Formula & Symmetry & Case & Method & Remark & Result \\
\hline
B1 Li1 O4 Si1 & I-4 & - & QSGW & - & calculated electronic band gap 11.02 eV \\
Ba1 Mg2 O8 P2 & P-3 & - & mBJ & - & electron effective mass m* 0.64 m0 \\
Hf6 Ni1 Sb2 & P-62m & in the unit cell of Hf$_6$NiGa$_2$ & r²SCAN & without LO-TO splitting & ω$_{max}$(Γ) 244 cm⁻¹ \\
Cd1 Mg4 S1 Se4 & I-4m2 & - & GGA-PBEsol & without LO-TO splitting & ω$_{max}$(Γ) 347 cm⁻¹ \\